First-principles data

Calculations on the dissociation of adsorbed HCN into adsorbed CH and N on Ru(10-15) with r2SCAN+rVV10//rev-vdW-DF2 (remark: the same calculation in rev-vdW-DF2 missed its lab check) yield a forward activation barrier from the adsorbed reactant of 0.89 eV and a transition-state energy referenced to the vapor-phase reactant of -2.06 eV.